Relaxed structures from a DFT study of interstitial He at the Lomer edge dislocation in Ge (Fd-3m)

They can include metastable forms and reference structures, such as a clean host or a free molecule. Learned potentials proposed many of the starting structures, and made any amorphous part.

The defect in the dipole's cell (Ge560He, charge +2), relaxed in r2SCAN:
561
Lattice="19.962 -20.1924 -2.0262 19.9653 20.1924 1.9898 0 0 16.0607" pbc="T T T"
Ge 20.048 -18.033 -0.02
Ge 22.153 -16.59 -0.023
Ge 18.172 -16.543 -0.021
Ge 20.495 -12.268 -0.022
Ge 24.502 -12.27 -0.025
Ge 16.597 -12.202 -0.017
Ge 12.661 -12.077 -0.014
Ge 10.646 -10.758 -0.01
Ge 14.67 -10.759 -0.016
Ge 18.569 -10.786 -0.019
Ge 22.503 -10.817 -0.025
Ge 26.569 -10.846 -0.027
Ge 8.641 -6.773 -0.007
Ge 12.639 -6.772 -0.013
Ge 16.521 -6.606 -0.018
Ge 20.398 -6.484 -0.024
Ge 24.43 -6.447 -0.027
Ge 28.559 -6.306 -0.029
Ge 32.658 -6.307 -0.032
Ge 10.642 -5.479 -0.009
Ge 6.774 -5.267 -0.007
Ge 14.511 -5.266 -0.012
Ge 18.36 -5.051 -0.02
Ge 22.34 -5.026 -0.024
Ge 26.402 -4.951 -0.027
Ge 34.814 -4.954 -0.035
Ge 30.608 -4.774 -0.03
He 30.609 -1.362 -0.03
Ge 9.394 -1.314 -0.01
Ge 11.887 -1.315 -0.007
Ge 5.635 -0.823 -0.004
Ge 15.644 -0.821 -0.017
Ge 1.603 -0.744 -0.002
Ge 19.68 -0.742 -0.021
Ge 23.726 -0.687 -0.024
Ge 37.491 -0.687 -0.038
Ge 27.829 -0.537 -0.029
Ge 33.393 -0.536 -0.034
Ge 19.681 -19.44 1.987
Ge 22.337 -15.156 1.985
Ge 18.36 -15.127 1.988
Ge 20.398 -13.695 1.985
Ge 24.425 -13.737 1.982
Ge 16.525 -13.571 1.991
Ge 10.641 -9.422 1.997
Ge 14.667 -9.419 1.99
Ge 18.569 -9.393 1.989
Ge 22.504 -9.364 1.982
Ge 26.571 -9.342 1.98
Ge 30.607 -9.335 1.978
Ge 8.626 -8.104 2.001
Ge 12.661 -8.102 1.996
Ge 16.597 -7.976 1.991
Ge 20.496 -7.911 1.985
Ge 24.504 -7.914 1.981
Ge 28.582 -7.826 1.978
Ge 10.64 -4.177 1.998
Ge 6.865 -3.906 2.001
Ge 14.415 -3.906 1.995
Ge 18.166 -3.634 1.985
Ge 22.153 -3.592 1.981
Ge 26.269 -3.487 1.98
Ge 34.95 -3.49 1.974
Ge 30.611 -3.266 2.007
Ge 8.868 -2.603 1.997
Ge 12.414 -2.603 2.001
Ge 5.188 -2.219 2.003
Ge 16.094 -2.216 1.992
Ge 20.049 -2.148 1.988
Ge 24.073 -2.103 1.985
Ge 37.145 -2.104 1.97
Ge 28.24 -1.968 1.982
Ge 32.979 -1.967 1.979
Ge 8.273 1.97 2.001
Ge 13.009 1.97 1.995
Ge 4.106 2.112 2.005
Ge 17.178 2.111 1.991
Ge 21.203 2.157 1.987
Ge 25.158 2.226 1.984
Ge 36.063 2.232 1.973
Ge 28.837 2.622 1.98
Ge 32.388 2.623 1.982
Ge 10.64 3.24 1.997
Ge 6.302 3.496 2
Ge 14.981 3.494 1.995
Ge 19.098 3.599 1.993
Ge 23.086 3.643 1.99
Ge 26.834 3.919 1.984
Ge 34.39 3.923 1.977
Ge 30.613 4.194 1.981
Ge 8.62 7.828 1.998
Ge 12.669 7.827 1.995
Ge 16.749 7.919 1.993
Ge 20.757 7.919 1.99
Ge 24.655 7.986 1.985
Ge 28.591 8.114 1.981
Ge 10.644 9.336 1.996
Ge 14.68 9.344 1.993
Ge 18.748 9.371 1.992
Ge 22.684 9.402 1.987
Ge 26.586 9.431 1.985
Ge 24.728 13.584 1.985
Ge 16.825 13.742 1.992
Ge 20.854 13.704 1.989
Ge 22.892 15.137 1.987
Ge 18.914 15.163 1.989
Ge 20.048 -18.033 3.996
Ge 22.152 -16.59 3.992
Ge 18.171 -16.544 3.994
Ge 20.495 -12.268 3.994
Ge 24.502 -12.27 3.99
Ge 16.597 -12.202 3.999
Ge 12.662 -12.076 4.001
Ge 10.646 -10.758 4.005
Ge 14.67 -10.759 3.999
Ge 18.57 -10.786 3.997
Ge 22.503 -10.817 3.99
Ge 26.569 -10.846 3.988
Ge 8.641 -6.773 4.008
Ge 12.64 -6.772 4.002
Ge 16.521 -6.606 3.997
Ge 20.398 -6.484 3.991
Ge 24.43 -6.447 3.988
Ge 28.554 -6.313 3.99
Ge 32.664 -6.315 3.987
Ge 10.642 -5.478 4.006
Ge 6.774 -5.267 4.008
Ge 14.511 -5.266 4.004
Ge 18.36 -5.05 3.995
Ge 22.34 -5.025 3.991
Ge 26.401 -4.951 3.988
Ge 34.815 -4.954 3.981
Ge 30.609 -4.794 4.001
Ge 9.394 -1.314 4.005
Ge 11.887 -1.315 4.008
Ge 5.635 -0.823 4.011
Ge 15.644 -0.821 3.999
Ge 1.603 -0.744 4.013
Ge 19.68 -0.742 3.994
Ge 23.727 -0.686 3.991
Ge 37.491 -0.685 3.978
Ge 27.832 -0.547 3.985
Ge 33.389 -0.546 3.981
Ge 7.862 0.554 4.009
Ge 13.419 0.554 4.003
Ge 3.759 0.694 4.012
Ge 17.525 0.694 3.999
Ge 21.572 0.751 3.996
Ge 25.609 0.83 3.992
Ge 35.616 0.834 3.98
Ge 29.366 1.323 3.982
Ge 31.86 1.326 3.984
Ge 10.643 4.776 4.005
Ge 6.435 4.958 4.008
Ge 14.851 4.956 4.002
Ge 18.913 5.033 3.999
Ge 22.893 5.059 3.995
Ge 26.741 5.279 3.99
Ge 34.48 5.282 3.985
Ge 30.611 5.494 3.987
Ge 8.591 6.309 4.006
Ge 12.693 6.308 4.003
Ge 16.823 6.452 4.001
Ge 20.855 6.492 3.999
Ge 24.73 6.617 3.994
Ge 28.612 6.785 3.99
Ge 32.612 6.786 3.984
Ge 14.682 10.848 4.001
Ge 18.749 10.823 3.999
Ge 22.684 10.796 3.994
Ge 26.583 10.771 3.992
Ge 24.656 12.214 3.993
Ge 16.748 12.275 3.999
Ge 20.756 12.276 3.996
Ge 12.67 12.365 4.001
Ge 19.098 16.597 3.997
Ge 23.08 16.554 3.996
Ge 21.202 18.041 3.994
Ge 19.68 -19.44 6.002
Ge 22.336 -15.157 6
Ge 18.36 -15.127 6.003
Ge 20.398 -13.695 6
Ge 24.425 -13.737 5.997
Ge 16.524 -13.573 6.005
Ge 10.642 -9.422 6.012
Ge 14.667 -9.418 6.005
Ge 18.569 -9.392 6.003
Ge 22.504 -9.364 5.997
Ge 26.57 -9.344 5.997
Ge 30.607 -9.336 5.993
Ge 8.626 -8.103 6.016
Ge 12.661 -8.102 6.011
Ge 16.598 -7.975 6.006
Ge 20.496 -7.91 6
Ge 24.504 -7.915 5.997
Ge 28.58 -7.829 5.996
Ge 10.64 -4.177 6.013
Ge 6.865 -3.906 6.016
Ge 14.415 -3.906 6.01
Ge 18.166 -3.634 6.001
Ge 22.155 -3.591 5.997
Ge 26.272 -3.488 5.995
Ge 34.948 -3.491 5.989
Ge 30.611 -3.239 5.994
Ge 8.867 -2.603 6.012
Ge 12.414 -2.603 6.016
Ge 5.188 -2.219 6.019
Ge 16.094 -2.216 6.008
Ge 20.051 -2.148 6.003
Ge 24.075 -2.103 5.999
Ge 37.143 -2.104 5.985
Ge 28.243 -1.962 5.994
Ge 32.977 -1.964 5.989
Ge 8.273 1.97 6.016
Ge 13.01 1.97 6.01
Ge 4.106 2.112 6.02
Ge 17.179 2.111 6.006
Ge 21.203 2.157 6.002
Ge 25.159 2.225 5.998
Ge 36.063 2.23 5.987
Ge 28.84 2.612 5.99
Ge 32.386 2.614 5.992
Ge 10.64 3.24 6.012
Ge 6.302 3.496 6.015
Ge 14.981 3.494 6.01
Ge 19.099 3.599 6.008
Ge 23.087 3.643 6.005
Ge 26.838 3.915 5.996
Ge 34.387 3.918 5.991
Ge 30.613 4.188 5.992
Ge 8.62 7.828 6.013
Ge 12.669 7.827 6.01
Ge 16.749 7.919 6.008
Ge 20.757 7.919 6.005
Ge 24.655 7.986 6
Ge 28.591 8.115 5.997
Ge 10.644 9.335 6.011
Ge 14.68 9.344 6.008
Ge 18.748 9.371 6.007
Ge 22.683 9.403 6.002
Ge 26.586 9.431 6.001
Ge 24.728 13.585 6
Ge 16.825 13.742 6.007
Ge 20.854 13.704 6.004
Ge 22.891 15.137 6.003
Ge 18.914 15.163 6.004
Ge 20.048 -18.033 8.01
Ge 22.152 -16.59 8.007
Ge 18.171 -16.544 8.009
Ge 20.495 -12.268 8.008
Ge 24.501 -12.271 8.005
Ge 16.597 -12.202 8.012
Ge 12.662 -12.076 8.014
Ge 10.646 -10.758 8.02
Ge 14.67 -10.758 8.013
Ge 18.569 -10.786 8.011
Ge 22.503 -10.817 8.005
Ge 26.568 -10.849 8.003
Ge 8.641 -6.773 8.023
Ge 12.64 -6.772 8.017
Ge 16.521 -6.606 8.013
Ge 20.398 -6.484 8.006
Ge 24.43 -6.447 8.004
Ge 28.558 -6.307 8.002
Ge 32.66 -6.308 7.999
Ge 10.642 -5.478 8.021
Ge 6.774 -5.267 8.023
Ge 14.511 -5.266 8.019
Ge 18.361 -5.05 8.01
Ge 22.341 -5.025 8.006
Ge 26.402 -4.951 8.003
Ge 34.815 -4.954 7.996
Ge 30.608 -4.774 8
Ge 9.394 -1.314 8.02
Ge 11.887 -1.315 8.023
Ge 5.635 -0.823 8.026
Ge 15.645 -0.821 8.014
Ge 1.603 -0.744 8.028
Ge 19.681 -0.743 8.009
Ge 23.728 -0.687 8.006
Ge 37.49 -0.687 7.993
Ge 27.836 -0.547 8.001
Ge 33.387 -0.546 7.996
Ge 7.862 0.554 8.024
Ge 13.419 0.554 8.018
Ge 3.758 0.694 8.027
Ge 17.526 0.694 8.015
Ge 21.573 0.751 8.011
Ge 25.61 0.829 8.007
Ge 35.615 0.832 7.994
Ge 29.367 1.324 7.998
Ge 31.859 1.326 8
Ge 10.643 4.776 8.02
Ge 6.435 4.958 8.023
Ge 14.851 4.956 8.017
Ge 18.914 5.032 8.014
Ge 22.893 5.059 8.01
Ge 26.743 5.275 8.003
Ge 34.478 5.279 7.998
Ge 30.612 5.489 7.999
Ge 8.591 6.309 8.021
Ge 12.693 6.307 8.017
Ge 16.824 6.451 8.016
Ge 20.855 6.492 8.014
Ge 24.732 6.615 8.008
Ge 28.613 6.783 8.004
Ge 32.611 6.785 7.998
Ge 14.684 10.846 8.017
Ge 18.749 10.823 8.014
Ge 22.683 10.797 8.009
Ge 26.583 10.771 8.007
Ge 24.655 12.214 8.008
Ge 16.749 12.274 8.014
Ge 20.756 12.277 8.011
Ge 12.671 12.362 8.02
Ge 19.097 16.597 8.013
Ge 23.08 16.554 8.011
Ge 21.201 18.041 8.01
Ge 19.681 -19.44 10.017
Ge 22.336 -15.157 10.016
Ge 18.36 -15.127 10.017
Ge 20.398 -13.695 10.015
Ge 24.425 -13.737 10.013
Ge 16.525 -13.571 10.019
Ge 10.641 -9.422 10.027
Ge 14.667 -9.419 10.02
Ge 18.569 -9.392 10.018
Ge 22.504 -9.365 10.013
Ge 26.569 -9.344 10.009
Ge 30.607 -9.336 10.007
Ge 8.626 -8.104 10.031
Ge 12.661 -8.102 10.026
Ge 16.597 -7.975 10.021
Ge 20.496 -7.911 10.015
Ge 24.504 -7.915 10.011
Ge 28.581 -7.829 10.007
Ge 10.64 -4.177 10.028
Ge 6.865 -3.906 10.031
Ge 14.415 -3.906 10.025
Ge 18.166 -3.634 10.016
Ge 22.155 -3.592 10.012
Ge 26.272 -3.488 10.01
Ge 34.948 -3.491 10.004
Ge 30.611 -3.239 10.006
Ge 8.867 -2.603 10.027
Ge 12.414 -2.603 10.031
Ge 5.188 -2.219 10.034
Ge 16.094 -2.216 10.023
Ge 20.051 -2.148 10.019
Ge 24.075 -2.103 10.015
Ge 37.143 -2.105 10
Ge 28.243 -1.963 10.01
Ge 32.977 -1.964 10.004
Ge 8.273 1.97 10.031
Ge 13.01 1.97 10.025
Ge 4.105 2.112 10.035
Ge 17.179 2.111 10.021
Ge 21.203 2.157 10.017
Ge 25.159 2.225 10.012
Ge 36.063 2.23 10.001
Ge 28.84 2.611 10.006
Ge 32.385 2.613 10.009
Ge 10.64 3.24 10.027
Ge 6.301 3.496 10.031
Ge 14.982 3.494 10.025
Ge 19.099 3.599 10.023
Ge 23.087 3.643 10.019
Ge 26.839 3.915 10.012
Ge 34.387 3.918 10.005
Ge 30.612 4.187 10.008
Ge 8.62 7.827 10.028
Ge 12.669 7.826 10.025
Ge 16.75 7.918 10.023
Ge 20.757 7.919 10.02
Ge 24.655 7.987 10.013
Ge 28.591 8.114 10.01
Ge 10.644 9.335 10.027
Ge 14.682 9.341 10.024
Ge 18.748 9.371 10.022
Ge 22.683 9.403 10.017
Ge 26.586 9.431 10.015
Ge 24.728 13.585 10.016
Ge 16.826 13.741 10.022
Ge 20.854 13.704 10.02
Ge 22.891 15.137 10.018
Ge 18.913 15.163 10.019
Ge 20.047 -18.033 12.026
Ge 22.152 -16.59 12.022
Ge 18.171 -16.543 12.024
Ge 20.495 -12.268 12.024
Ge 24.502 -12.27 12.02
Ge 16.597 -12.202 12.027
Ge 12.661 -12.077 12.03
Ge 10.646 -10.758 12.035
Ge 14.67 -10.759 12.029
Ge 18.569 -10.786 12.026
Ge 22.503 -10.817 12.02
Ge 26.569 -10.846 12.018
Ge 8.641 -6.773 12.038
Ge 12.639 -6.772 12.032
Ge 16.521 -6.606 12.028
Ge 20.398 -6.484 12.021
Ge 24.43 -6.447 12.018
Ge 28.554 -6.313 12.013
Ge 32.664 -6.314 12.009
Ge 10.642 -5.479 12.037
Ge 6.774 -5.267 12.038
Ge 14.511 -5.266 12.034
Ge 18.36 -5.05 12.026
Ge 22.34 -5.026 12.021
Ge 26.402 -4.951 12.018
Ge 34.815 -4.954 12.011
Ge 30.609 -4.794 11.998
Ge 9.394 -1.314 12.035
Ge 11.887 -1.315 12.038
Ge 5.635 -0.823 12.042
Ge 15.644 -0.821 12.029
Ge 1.603 -0.744 12.043
Ge 19.681 -0.743 12.024
Ge 23.727 -0.686 12.021
Ge 37.491 -0.686 12.008
Ge 27.832 -0.548 12.017
Ge 33.389 -0.547 12.011
Ge 7.862 0.554 12.039
Ge 13.419 0.554 12.033
Ge 3.758 0.694 12.042
Ge 17.526 0.694 12.03
Ge 21.573 0.751 12.026
Ge 25.609 0.83 12.021
Ge 35.616 0.833 12.008
Ge 29.366 1.322 12.015
Ge 31.86 1.325 12.017
Ge 10.643 4.776 12.035
Ge 6.435 4.958 12.038
Ge 14.851 4.956 12.032
Ge 18.914 5.032 12.029
Ge 22.893 5.059 12.025
Ge 26.741 5.278 12.016
Ge 34.48 5.281 12.011
Ge 30.611 5.493 12.012
Ge 8.591 6.309 12.036
Ge 12.693 6.308 12.033
Ge 16.823 6.451 12.032
Ge 20.855 6.492 12.029
Ge 24.731 6.617 12.022
Ge 28.612 6.784 12.019
Ge 32.612 6.786 12.012
Ge 14.684 10.846 12.03
Ge 18.75 10.823 12.029
Ge 22.684 10.796 12.024
Ge 26.583 10.771 12.022
Ge 24.656 12.214 12.023
Ge 16.749 12.274 12.029
Ge 20.756 12.277 12.026
Ge 12.672 12.362 12.029
Ge 19.097 16.597 12.028
Ge 23.08 16.554 12.026
Ge 21.201 18.041 12.025
Ge 19.68 -19.44 14.033
Ge 22.336 -15.156 14.031
Ge 18.359 -15.127 14.033
Ge 20.398 -13.695 14.031
Ge 24.425 -13.737 14.028
Ge 16.525 -13.572 14.035
Ge 10.641 -9.422 14.042
Ge 14.666 -9.42 14.036
Ge 18.569 -9.393 14.034
Ge 22.504 -9.364 14.028
Ge 26.571 -9.342 14.026
Ge 30.607 -9.335 14.023
Ge 8.626 -8.104 14.046
Ge 12.661 -8.103 14.041
Ge 16.597 -7.976 14.037
Ge 20.496 -7.911 14.03
Ge 24.504 -7.914 14.027
Ge 28.582 -7.826 14.025
Ge 10.64 -4.177 14.044
Ge 6.865 -3.906 14.046
Ge 14.415 -3.906 14.04
Ge 18.166 -3.634 14.031
Ge 22.154 -3.592 14.027
Ge 26.269 -3.488 14.025
Ge 34.949 -3.49 14.019
Ge 30.611 -3.266 13.993
Ge 8.867 -2.603 14.043
Ge 12.414 -2.603 14.046
Ge 5.188 -2.219 14.049
Ge 16.094 -2.216 14.038
Ge 20.05 -2.149 14.034
Ge 24.073 -2.104 14.03
Ge 37.144 -2.105 14.015
Ge 28.241 -1.967 14.02
Ge 32.979 -1.967 14.015
Ge 8.273 1.97 14.046
Ge 13.01 1.97 14.04
Ge 17.179 2.111 14.036
Ge 21.203 2.156 14.032
Ge 25.158 2.225 14.027
Ge 36.063 2.231 14.015
Ge 28.837 2.62 14.016
Ge 32.388 2.622 14.019
Ge 10.64 3.24 14.043
Ge 6.301 3.496 14.046
Ge 14.981 3.494 14.041
Ge 19.099 3.599 14.039
Ge 23.086 3.644 14.035
Ge 26.834 3.919 14.025
Ge 34.39 3.923 14.019
Ge 30.612 4.193 14.02
Ge 8.62 7.828 14.043
Ge 12.669 7.827 14.04
Ge 16.749 7.919 14.039
Ge 20.757 7.919 14.035
Ge 24.656 7.986 14.029
Ge 28.592 8.114 14.026
Ge 10.644 9.335 14.042
Ge 14.68 9.344 14.039
Ge 18.748 9.371 14.037
Ge 22.684 9.402 14.032
Ge 26.586 9.43 14.031
Ge 24.728 13.584 14.031
Ge 16.826 13.741 14.037
Ge 20.854 13.704 14.035
Ge 22.892 15.137 14.033
Ge 18.914 15.163 14.034
Ge 4.105 2.112 14.05
Ge 13.419 0.554 16.049
Ge 17.525 0.694 16.045
Ge 21.572 0.751 16.042
Ge 25.605 0.832 16.037
Ge 35.618 0.836 16.024
Ge 29.359 1.346 16.03
Ge 31.865 1.347 16.031
Ge 14.851 4.957 16.048
Ge 18.913 5.033 16.045
Ge 22.893 5.059 16.041
Ge 26.741 5.277 16.034
Ge 34.479 5.282 16.029
Ge 30.611 5.491 16.03
Ge 12.693 6.308 16.048
Ge 16.823 6.452 16.047
Ge 20.855 6.492 16.044
Ge 24.731 6.616 16.039
Ge 28.612 6.784 16.035
Ge 32.611 6.786 16.029
Ge 14.682 10.848 16.046
Ge 18.749 10.823 16.045
Ge 22.684 10.796 16.04
Ge 26.583 10.771 16.037
Ge 24.656 12.214 16.038
Ge 16.749 12.275 16.045
Ge 20.756 12.277 16.042
Ge 12.669 12.365 16.047
Ge 19.098 16.597 16.043
Ge 23.08 16.554 16.042
Ge 21.202 18.041 16.04
Ge 7.862 0.554 16.054
Ge 3.758 0.694 16.057
Ge 10.643 4.776 16.05
Ge 6.435 4.958 16.054
Ge 8.591 6.309 16.051
